{"compound": "PF3 adspecies on the Si-terminated (011) surface of PtSi (cell axes b < a < c)", "method": "detailed balance with unit sticking on rev-vdW-DF2", "remark": "this method missed its lab check on binding energies", "log10(k_d/s⁻¹) for desorption at 200 °C": 12.8, "log10(k_d/s⁻¹) for desorption at 300 °C": 13.4, "log10(k_d/s⁻¹) for desorption at 400 °C": 13.8}
{"compound": "tmeda adsorbed on Al/Ni-terminated NiAl(110)", "system": "tmeda: tetramethylethylenediamine", "method": "detailed balance with unit sticking on r²SCAN+rVV10//rev-vdW-DF2", "remark": "the same calculation in rev-vdW-DF2 missed its lab check on binding energies", "log10(k_d/s⁻¹) for desorption at 200 °C": 3.3, "log10(k_d/s⁻¹) for desorption at 300 °C": 5.9, "log10(k_d/s⁻¹) for desorption at 400 °C": 7.8}
{"compound": "SiClI3 adsorbed on Si-terminated HfSi(210) (axes b < c < a)", "method": "detailed balance with unit sticking on optB88-vdW//rev-vdW-DF2", "remark": "the same calculation in rev-vdW-DF2 missed its lab check on binding energies; an adsorbate has partly split; a pose with a barely broken bond is lower; some starts fell apart, so it may be short-lived", "log10(k_d/s⁻¹) for desorption at 200 °C": -15.8, "log10(k_d/s⁻¹) for desorption at 300 °C": -10.2, "log10(k_d/s⁻¹) for desorption at 400 °C": -6.2}
{"compound": "Ru(0001) with adsorbed cyclo-CH2CH2CH2CH2CH2", "method": "detailed balance with unit sticking on r²SCAN+rVV10//rev-vdW-DF2", "remark": "the same calculation in rev-vdW-DF2 missed its lab check on binding energies", "log10(k_d/s⁻¹) for desorption at 200 °C": 7.8, "log10(k_d/s⁻¹) for desorption at 300 °C": 9.2, "log10(k_d/s⁻¹) for desorption at 400 °C": 10.2}
{"compound": "surface-bound WOF4 on silicon-terminated tetragonal WSi2(112)", "method": "detailed balance with unit sticking on optB88-vdW//rev-vdW-DF2", "remark": "the same calculation in rev-vdW-DF2 missed its lab check on binding energies", "log10(k_d/s⁻¹) for desorption at 200 °C": 9.4, "log10(k_d/s⁻¹) for desorption at 300 °C": 10.5, "log10(k_d/s⁻¹) for desorption at 400 °C": 11.3}
{"compound": "NiCp2 adsorbed on Ni/Si-terminated NiSi(111)", "method": "detailed balance with unit sticking on r²SCAN+rVV10//rev-vdW-DF2", "remark": "the same calculation in rev-vdW-DF2 missed its lab check on binding energies", "log10(k_d/s⁻¹) for desorption at 200 °C": 0.7, "log10(k_d/s⁻¹) for desorption at 300 °C": 3.8, "log10(k_d/s⁻¹) for desorption at 400 °C": 6.0}
{"compound": "PF3 adsorbed on Al/Co-terminated CoAl(110)", "method": "detailed balance with unit sticking on RPBE//rev-vdW-DF2", "remark": "the same calculation in rev-vdW-DF2 missed its lab check on binding energies", "log10(k_d/s⁻¹) for desorption at 200 °C": 3.3, "log10(k_d/s⁻¹) for desorption at 300 °C": 5.6, "log10(k_d/s⁻¹) for desorption at 400 °C": 7.1}
{"compound": "Al(C2H5)2Cp adsorbed on Al-terminated Al3Ta(110)", "method": "detailed balance with unit sticking on optB88-vdW//rev-vdW-DF2", "remark": "the same calculation in rev-vdW-DF2 missed its lab check on binding energies; some starts fell apart, so it may be short-lived", "log10(k_d/s⁻¹) for desorption at 200 °C": 7.9, "log10(k_d/s⁻¹) for desorption at 300 °C": 9.6, "log10(k_d/s⁻¹) for desorption at 400 °C": 10.8}
{"compound": "chd adsorbed on Si-terminated C54-TiSi2(111)", "system": "chd: 1,3-cyclohexadiene", "method": "detailed balance with unit sticking on rev-vdW-DF2", "remark": "this method missed its lab check on binding energies", "log10(k_d/s⁻¹) for desorption at 200 °C": 9.9, "log10(k_d/s⁻¹) for desorption at 300 °C": 11.3, "log10(k_d/s⁻¹) for desorption at 400 °C": 12.3}
{"compound": "AlBr adsorbed at the Al-terminated γ-TiAl(110) surface", "method": "detailed balance with unit sticking on optB88-vdW//rev-vdW-DF2", "remark": "the same calculation in rev-vdW-DF2 missed its lab check on binding energies", "log10(k_d/s⁻¹) for desorption at 200 °C": -7.8, "log10(k_d/s⁻¹) for desorption at 300 °C": -3.7, "log10(k_d/s⁻¹) for desorption at 400 °C": -0.8}
{"compound": "MoOI2 adsorbed on Mo(111)", "method": "detailed balance with unit sticking on r²SCAN+rVV10//rev-vdW-DF2", "remark": "the same calculation in rev-vdW-DF2 missed its lab check on binding energies; a bond is so stretched that an adsorbate may be little more than its pieces", "log10(k_d/s⁻¹) for desorption at 200 °C": -62.5, "log10(k_d/s⁻¹) for desorption at 300 °C": -48.3, "log10(k_d/s⁻¹) for desorption at 400 °C": -38.4}
{"compound": "CH2CCHCCH adsorbed on the Al-terminated θ-CuAl2(001) surface", "method": "detailed balance with unit sticking on rev-vdW-DF2", "remark": "this method missed its lab check on binding energies", "log10(k_d/s⁻¹) for desorption at 200 °C": -15.9, "log10(k_d/s⁻¹) for desorption at 300 °C": -9.6, "log10(k_d/s⁻¹) for desorption at 400 °C": -5.2}
{"compound": "adsorbed CH3OH on ε-TaN(10-11) (N termination)", "method": "detailed balance with unit sticking on RPBE//rev-vdW-DF2", "remark": "the same calculation in rev-vdW-DF2 missed its lab check on binding energies", "log10(k_d/s⁻¹) for desorption at 200 °C": 8.0, "log10(k_d/s⁻¹) for desorption at 300 °C": 9.3, "log10(k_d/s⁻¹) for desorption at 400 °C": 10.3}
{"compound": "TaBr4 on Si-terminated TaSi2(10-12)", "method": "detailed balance with unit sticking on rev-vdW-DF2", "remark": "this method missed its lab check on binding energies", "log10(k_d/s⁻¹) for desorption at 200 °C": -13.9, "log10(k_d/s⁻¹) for desorption at 300 °C": -8.3, "log10(k_d/s⁻¹) for desorption at 400 °C": -4.4}
{"compound": "cyclo[CH(SiCl3)CHCHCHCH] adsorbed on the Ni-terminated (100) surface of δ-Ni2Si (lattice axes b < a < c)", "method": "detailed balance with unit sticking on RPBE//rev-vdW-DF2", "remark": "the same calculation in rev-vdW-DF2 missed its lab check on binding energies", "log10(k_d/s⁻¹) for desorption at 200 °C": 10.8, "log10(k_d/s⁻¹) for desorption at 300 °C": 12.2, "log10(k_d/s⁻¹) for desorption at 400 °C": 13.1}
{"compound": "Ni(111) with adsorbed C2H6", "method": "detailed balance with unit sticking on r²SCAN+rVV10//rev-vdW-DF2", "remark": "the same calculation in rev-vdW-DF2 missed its lab check on binding energies", "log10(k_d/s⁻¹) for desorption at 200 °C": 11.0, "log10(k_d/s⁻¹) for desorption at 300 °C": 11.4, "log10(k_d/s⁻¹) for desorption at 400 °C": 11.7}
{"compound": "Co(0001) with adsorbed CH3NC(CH3)NCH2", "method": "detailed balance with unit sticking on rev-vdW-DF2", "remark": "this method missed its lab check on binding energies", "log10(k_d/s⁻¹) for desorption at 200 °C": -7.5, "log10(k_d/s⁻¹) for desorption at 300 °C": -3.0, "log10(k_d/s⁻¹) for desorption at 400 °C": 0.2}
{"compound": "SiF4 adsorbate on Si-terminated RhSi(011) with the MnP structure (lattice axes b < a < c)", "method": "detailed balance with unit sticking on optB88-vdW//rev-vdW-DF2", "remark": "the same calculation in rev-vdW-DF2 missed its lab check on binding energies", "log10(k_d/s⁻¹) for desorption at 200 °C": 11.9, "log10(k_d/s⁻¹) for desorption at 300 °C": 12.3, "log10(k_d/s⁻¹) for desorption at 400 °C": 12.6}
{"compound": "Ir(211) with adsorbed IrO3", "method": "detailed balance with unit sticking on rev-vdW-DF2", "remark": "this method missed its lab check on binding energies", "log10(k_d/s⁻¹) for desorption at 200 °C": -29.2, "log10(k_d/s⁻¹) for desorption at 300 °C": -21.0, "log10(k_d/s⁻¹) for desorption at 400 °C": -15.3}
{"compound": "C6H6 adsorbed on Si-terminated hexagonal MoSi2(10-11)", "method": "detailed balance with unit sticking on rev-vdW-DF2", "remark": "this method missed its lab check on binding energies", "log10(k_d/s⁻¹) for desorption at 200 °C": 10.4, "log10(k_d/s⁻¹) for desorption at 300 °C": 11.1, "log10(k_d/s⁻¹) for desorption at 400 °C": 11.6}
{"compound": "Rh(211) with adsorbed CH3Cl", "method": "detailed balance with unit sticking on optB88-vdW//rev-vdW-DF2", "remark": "the same calculation in rev-vdW-DF2 missed its lab check on binding energies", "log10(k_d/s⁻¹) for desorption at 200 °C": 6.4, "log10(k_d/s⁻¹) for desorption at 300 °C": 7.9, "log10(k_d/s⁻¹) for desorption at 400 °C": 8.8}
{"compound": "IrI3 on the mixed aluminum/iridium-terminated IrAl (110) surface", "method": "detailed balance with unit sticking on optB88-vdW//rev-vdW-DF2", "remark": "the same calculation in rev-vdW-DF2 missed its lab check on binding energies; some starts fell apart, so it may be short-lived", "log10(k_d/s⁻¹) for desorption at 200 °C": -40.8, "log10(k_d/s⁻¹) for desorption at 300 °C": -30.4, "log10(k_d/s⁻¹) for desorption at 400 °C": -23.2}
{"compound": "CO2 adsorbed on Al-terminated RuAl(100)", "method": "detailed balance with unit sticking on r²SCAN+rVV10//rev-vdW-DF2", "remark": "the same calculation in rev-vdW-DF2 missed its lab check on binding energies", "log10(k_d/s⁻¹) for desorption at 200 °C": -2.0, "log10(k_d/s⁻¹) for desorption at 300 °C": 1.3, "log10(k_d/s⁻¹) for desorption at 400 °C": 3.5}
{"compound": "W(110) with adsorbed SiF2(CH3)2", "method": "detailed balance with unit sticking on r²SCAN+rVV10//rev-vdW-DF2", "remark": "the same calculation in rev-vdW-DF2 missed its lab check on binding energies", "log10(k_d/s⁻¹) for desorption at 200 °C": 10.3, "log10(k_d/s⁻¹) for desorption at 300 °C": 11.2, "log10(k_d/s⁻¹) for desorption at 400 °C": 11.9}
{"compound": "TiI4 on Al-terminated Al3Ti(110)", "method": "detailed balance with unit sticking on RPBE//rev-vdW-DF2", "remark": "the same calculation in rev-vdW-DF2 missed its lab check on binding energies", "log10(k_d/s⁻¹) for desorption at 200 °C": 7.1, "log10(k_d/s⁻¹) for desorption at 300 °C": 8.9, "log10(k_d/s⁻¹) for desorption at 400 °C": 10.1}
{"compound": "CH3CHO on Si-terminated CoSi2(111)", "method": "detailed balance with unit sticking on rev-vdW-DF2", "remark": "this method missed its lab check on binding energies", "log10(k_d/s⁻¹) for desorption at 200 °C": 7.7, "log10(k_d/s⁻¹) for desorption at 300 °C": 9.5, "log10(k_d/s⁻¹) for desorption at 400 °C": 10.7}
{"compound": "CH3C(CH2)NH2 adsorbed on Mo/N-terminated β-Mo2N(001)", "method": "detailed balance with unit sticking on rev-vdW-DF2", "remark": "this method missed its lab check on binding energies", "log10(k_d/s⁻¹) for desorption at 200 °C": -4.8, "log10(k_d/s⁻¹) for desorption at 300 °C": -0.7, "log10(k_d/s⁻¹) for desorption at 400 °C": 2.2}
{"compound": "CO adsorbed on Si-terminated NiSi2(111)", "method": "detailed balance with unit sticking on r²SCAN+rVV10//rev-vdW-DF2", "remark": "the same calculation in rev-vdW-DF2 missed its lab check on binding energies", "log10(k_d/s⁻¹) for desorption at 200 °C": 12.6, "log10(k_d/s⁻¹) for desorption at 300 °C": 13.0, "log10(k_d/s⁻¹) for desorption at 400 °C": 13.3}
{"compound": "Br adatom on Hf/N-terminated HfN(100)", "method": "detailed balance with unit sticking on optB88-vdW//rev-vdW-DF2", "remark": "the same calculation in rev-vdW-DF2 missed its lab check on binding energies; the program warned about an electronic state", "log10(k_d/s⁻¹) for desorption at 200 °C": -32.0, "log10(k_d/s⁻¹) for desorption at 300 °C": -24.0, "log10(k_d/s⁻¹) for desorption at 400 °C": -18.4}
{"compound": "AlH2(N(CH3)2) adsorbate on the Al/Rh-terminated (110) surface of RhAl", "method": "detailed balance with unit sticking on optB88-vdW//rev-vdW-DF2", "remark": "the same calculation in rev-vdW-DF2 missed its lab check on binding energies", "log10(k_d/s⁻¹) for desorption at 200 °C": -15.4, "log10(k_d/s⁻¹) for desorption at 300 °C": -9.9, "log10(k_d/s⁻¹) for desorption at 400 °C": -6.1}
{"compound": "I2 adspecies on the Si-terminated (011) surface of IrSi (cell axes b < a < c)", "method": "detailed balance with unit sticking on rev-vdW-DF2", "remark": "this method missed its lab check on binding energies; some starts fell apart, so it may be short-lived", "log10(k_d/s⁻¹) for desorption at 200 °C": 4.0, "log10(k_d/s⁻¹) for desorption at 300 °C": 5.9, "log10(k_d/s⁻¹) for desorption at 400 °C": 7.3}
{"compound": "AlH2(iPr-amd) adsorbed on Cu(111)", "system": "iPr-amd: N,N'-diisopropylacetamidinate", "method": "detailed balance with unit sticking on optB88-vdW//rev-vdW-DF2", "remark": "the same calculation in rev-vdW-DF2 missed its lab check on binding energies; some starts fell apart, so it may be short-lived", "log10(k_d/s⁻¹) for desorption at 200 °C": -0.5, "log10(k_d/s⁻¹) for desorption at 300 °C": 2.6, "log10(k_d/s⁻¹) for desorption at 400 °C": 4.9}